Computed values

According to DD-RSH-CAM with spin-orbit coupling, Ba1 Se4 Y2 (space group Pnma, #62) has an offset of the lowest direct gap above the band gap calculated with DD-RSH-CAM of 0.00 eV.
According to DD-RSH-CAM with spin-orbit coupling, Cs1 K1 Se3 (space group Cmc21, #36) has an offset of the lowest direct gap above the band gap calculated with DD-RSH-CAM of 0.13 eV.
At the DD-RSH-CAM with spin-orbit coupling level, La3InTe6 (space group Cmc21) shows an offset of the lowest direct gap above the band gap calculated with DD-RSH-CAM of 0.16 eV.
According to DD-RSH-CAM with spin-orbit coupling, Ag2 Ge1 S4 Sr1 (space group I-42m, #121) has an offset of the lowest direct gap above the band gap calculated with DD-RSH-CAM of 0.65 eV.
At the DD-RSH-CAM with spin-orbit coupling level, Cs2 Se3 Zr1 (space group Cmcm, #63) shows an offset of the lowest direct gap above the band gap calculated with DD-RSH-CAM of 0.00 eV.
At the DD-RSH-CAM with spin-orbit coupling level, Ba1 Ge1 Se4 Zn1 (space group Ama2, #40) shows an offset of the lowest direct gap above the band gap calculated with DD-RSH-CAM of 0.23 eV.
According to DD-RSH-CAM with spin-orbit coupling, Ag2 Mg1 S4 Sn1 (space group P-42m, #111) has an offset of the lowest direct gap above the band gap calculated with DD-RSH-CAM of 0.00 eV.
According to DD-RSH-CAM with spin-orbit coupling, Cl5 Hg2 K1 (space group P21/m, #11) has an offset of the lowest direct gap above the band gap calculated with DD-RSH-CAM of 0.42 eV.
According to DD-RSH-CAM with spin-orbit coupling, Ca4 S1 Te3 (space group P-4m2, #115) has an offset of the lowest direct gap above the band gap calculated with DD-RSH-CAM of 0.00 eV.
According to DD-RSH-CAM with spin-orbit coupling, O8 Se2 Si1 (space group C2/c, #15) has an offset of the lowest direct gap above the band gap calculated with DD-RSH-CAM of 0.00 eV.
According to DD-RSH-CAM with spin-orbit coupling, stannite-type CuZn2InS4 has an offset of the lowest direct gap above the band gap calculated with DD-RSH-CAM of 0.00 eV.
According to DD-RSH-CAM, O2 S1 Sc2 (space group P63/mmc, #194) has an offset of the lowest direct gap above the band gap calculated with DD-RSH-CAM of 0.42 eV.
According to DD-RSH-CAM with spin-orbit coupling, Li2PbMgO4 (space group Pmn21) has an offset of the lowest direct gap above the band gap calculated with DD-RSH-CAM of 0.00 eV.
At the DD-RSH-CAM with spin-orbit coupling level, As1 Mg1 P1 Sn1 (space group I212121, #24) shows an offset of the lowest direct gap above the band gap calculated with DD-RSH-CAM of 0.00 eV.